Simulation summary

1. MoI3 adsorbed on the (110) facet of tetragonal-phase MoSi2 terminated by molybdenum and silicon: rev-vdW-DF2 minimum bond length from adsorbed-species molybdenum to surface silicon 2.20 Å, shortest bond from adsorbate Mo to surface Mo 3.08 Å, minimum bond length from adsorbed-species iodine to surface molybdenum 2.90 Å, longest molybdenum-iodine bond length in the adsorbate 2.77 Å